Calculated properties

When Dy2Na3SbTe6 in C2/m is calculated with r2SCAN+rVV10, the hole eff. mass (7° from a) is 0.59 m0, the mh* along b is 0.89 m0 and the hole eff. mass (7° from ab-plane normal) is 3.1 m0.
We ran r2SCAN+rVV10 on CsGeRbSSe2 in C2/m and found that its mh* along b is 1.4 m0, its hole eff. mass (5° from ab-plane normal) is 2.9 m0 and its hole eff. mass (5° from a) is 7.2 m0.
We ran r2SCAN+U on Co2SiO4 in Pnma and found that its mh* along b is 10 m0, its hole effective mass along the c axis is 16 m0 and its hole effective mass along the a axis is 25 m0.
When CaNiNpO6 in C2/c is calculated with r2SCAN+U, the hole eff. mass (24° from a) is 5.5 m0, the hole effective mass along a direction 3° from [101] is 15 m0 and the mh* along b is 17 m0.